Simulation summary

In5GaAs6 (Amm2), neutral In vacancy (next to 6 As and 2 In), 24-atom cell by r2SCAN → density of states within about 0.4 eV of the Fermi level 0.294 states/eV per atom
bcc In by r2SCAN → density of states within about 0.4 eV of the Fermi level 0.458 states/eV per atom, elastic constant C11 35.82 GPa, elastic constant C12 43.12 GPa, elastic constant C44 5.68 GPa
FeB-type HfSi, tantalum-for-hafnium substitution, sublattice concentration 1/16 by PBE → density of states within about 0.4 eV of the Fermi level 0.293 states/eV per atom
ordered Hf$_{0.2}$Zr$_{0.8}$ (P$\bar{6}$m2), yttrium-for-hafnium substitution, dopant: Y, 16.7% by PBEsol → density of states within about 0.4 eV of the Fermi level 1.096 states/eV per atom
Pd (Fm-3m), Ag substituting for Pd, 1 in 27 by LDA (VWN) → density of states within about 0.4 eV of the Fermi level 1.743 states/eV per atom
Ni$_2$AgSn (R$\bar{3}$m), copper-for-silver substitution, +1.6% equibiaxial strain parallel to (111), Cu doping level 12.5% by PBEsol → density of states within about 0.4 eV of the Fermi level 0.597 states/eV per atom
WVSeS$_3$, sheet by PBEsol → density of states within about 0.4 eV of the Fermi level 0.478 states/eV per atom, energy of mixing from WVS4 and WVSe4 as such sheets 0.444 meV/atom
Ag3Sn (P-6m2), Bi substituting for Sn, 11.1% Bi by LDA → density of states within about 0.4 eV of the Fermi level 0.332 states/eV per atom
Si2CGe (P-4m2), neutral Si-on-C antisite, 32-atom cell by GFN1-xTB (tight binding) → density of states within about 0.4 eV of the Fermi level 0.108 states/eV per atom
Ti2OSSe (P-6m2, #187), point defect v_Ti[0] (3-fold site), 30-atom supercell by vdW-DF-C09 → density of states within about 0.4 eV of the Fermi level 0.469 states/eV per atom
Ga2NAs (Pmc21) by RPBE → density of states within about 0.4 eV of the Fermi level 0.053 states/eV per atom
gamma′-Cu$_3$Al by LDA → density of states within about 0.4 eV of the Fermi level 0.314 states/eV per atom